Formula & Space group & Functional & Remark & Result \\
\hline
Au(100)/ZrSiO$_4$(110) interface & - & r2SCAN+rVV10 with HSE06 band edges & this method failed a lab check: a barrier's change between two metals on one substrate & electron barrier 1.99 eV; hole barrier 4.50 eV \\
TiSe$_2$(0001) grown on Pm(0001), lattice match 2 & - & r2SCAN+rVV10 & - & work of separation 2.83 J/m²; shortest distance across 2.99 Å; contact potential 2.27 eV \\
Cu(111) grown on MgBr$_2$(0001) & - & r2SCAN+rVV10 & - & shortest distance across 3.16 Å; interface dipole 0.853 eV \\
Na3Mg2Zn2Al3S10 & I-42d & r2SCAN & - & bulk modulus 53 GPa \\